TaVFe4 in F-43m, #216, neutral Ta vacancy defect (Va_Ta), supercell size: 24 atoms by WC (remark: doubtful: the result may owe much to the strain of another method's geometry) => net μ_spin per cell 20.34 Bohr magnetons, largest local spin magnetic moment μ_spin 1.738 Bohr magnetons